First-principles data

We ran SCAN on Br3 Cl1 Cs1 Ge1 Rb1 (I4mm, No. 107) (remark: doubtful: it includes the strain energy of another functional's geometry) and found that its energy relative to the composition-weighted average of CsRbGeBr₄ and CsRbGeCl₄ in their I4mm forms is 15.02 meV per atom.

When Br2 Cl2 Cs1 Ge1 Rb1 (I4mm, No. 107) is calculated with HISS (remark: doubtful: the cell and its end members may not have kept one structure), the energy relative to the composition-weighted average of CsRbGeBr₄ and CsRbGeCl₄ in their I4mm forms is 18.80 meV per atom.

When Br1 Cl3 Cs1 Ge1 Rb1 (Imm2, No. 44) is calculated with DFT (r2SCAN) (remark: doubtful: the cell and its end members may not have kept one structure), the energy relative to the composition-weighted average of CsRbGeBr₄ and CsRbGeCl₄ in their I4mm forms is 14.13 meV per atom.